With r²SCAN, we obtain for boron nitride in F-43m (remark: signs depend on the cell's orientation) a frequency-doubling coefficient d14 of 2.47 pm/V.
With PBEsol with spin–orbit coupling, we obtain for Cr3Si-type Mo3Pt an energy below which phonons contribute half of the electrical resistivity at 77 K of 9.6 meV.
Calculations on Sr3Al2As4 in C2/c with r²SCAN+rVV10 (remark: without LO-TO splitting) yield a highest optical phonon frequency at Γ of 350 cm-1.
Calculations on holes in Ba3Te2S in P-3m1 with r²SCAN with spin–orbit coupling yield a Seebeck coefficient at room temperature and a carrier concentration of 1e+18 cm⁻³ of 426 μV K⁻¹, a Seebeck coefficient at room temperature and a carrier concentration of 1e+19 cm⁻³ of 237 μV K⁻¹, a Seebeck coefficient at room temperature and a carrier concentration of 1e+20 cm⁻³ of 99 μV K⁻¹ and a Seebeck coefficient at room temperature and a carrier concentration of 1e+21 cm⁻³ of 42 μV K⁻¹.